Computed values

compound	space group	functional	N_v*K* for holes (HSE06)	m_h* in the lightest direction (HSE06) [m_e]	m_h* in the heaviest direction (HSE06) [m_e]	minimum vertical separation between the two highest valence bands near the VBM (HSE06) [eV]	assured hole Fermi surface complexity factor (HSE06)	assured HSE06 hole DOS effective mass [m_e]
tetragonal AsBrCd2	I-42d	hybrid DFT (HSE06)	4.2	1.27	1.32	0.02	0.6	1.38